Computed values

Formula  Space group  Method  Calculated E$_{g}$^dir [eV]  Calculated energy gap including spin-orbit interaction [eV]
Bi2 O24 P6 V3  P1, no. 1  HSE06  2.14  2.11